First-principles data

Within DFT-PBEsol, a neutral C interstitial defect in trigonal Sc₃CoAl₃Sn₂ (P31m, no. 157) (27-atom cell) is found to have a density of states within about 0.4 eV of the Fermi level of 0.451 states/eV per atom.

Within r2SCAN+D3(BJ), a neutral N-site vacancy (site 6 of 6) in trigonal TaW₃Mo₂N₆ (P3m1, no. 156) (48-atom cell) is found to have a density of states within about 0.4 eV of the Fermi level of 0.583 states/eV per atom.

A neutral Zn-site vacancy (6-fold site) in rhombohedral Zn₁₃Al₂ (R-3m, no. 166) (30-atom cell) was studied in optPBE-vdW, where its density of states within about 0.4 eV of the Fermi level equals 0.348 states/eV per atom.

A two-dimensional crystal of CuZnBi was studied in r2SCAN+SOC (remark: doubtful), where its density of states within about 0.4 eV of the Fermi level equals 0.286 states/eV per atom.

Cl substituting for C in Hf4TiC2N3 (Immm) (1 in 6) was studied in HISS, where its density of states within about 0.4 eV of the Fermi level equals 0.258 states/eV per atom.

Within DFT-PBEsol, a neutral B interstitial defect in orthorhombic ZrTa₂C₃ (Immm, no. 71) (30-atom cell) is found to have a density of states within about 0.4 eV of the Fermi level of 0.263 states/eV per atom.

A Bi-on-Sb substitution in trigonal Hf₃Zr₃AuSb₂ (P31m, no. 157) (1 in 6) was studied in DFT (LDA), where its density of states within about 0.4 eV of the Fermi level equals 0.681 states/eV per atom.

Within DFT-PBEsol, a neutral Sn-on-Ge antisite in Sr2SnGe2 (P4/mbm) (30-atom cell) is found to have a density of states within about 0.4 eV of the Fermi level of 0.433 states/eV per atom.